Computed values

Within MACE-MPA-0+D3(BJ) (machine-learned potential), Xe (xenon) in Im-3m is found to have an energy relative to the fcc structure of 4.37 meV/atom.
Within LDA (VWN), Kr (krypton) in Im-3m (remark: doubtful: it includes the strain energy of another functional's geometry) is found to have an energy relative to the fcc structure of 3.62 meV/atom.
Within rVV10, bcc argon in Im-3m is found to have an energy relative to the fcc structure of 5.11 meV/atom.
Within BEEF-vdW, Rn in Im-3m is found to have an energy relative to the fcc structure of 6.74 meV/atom.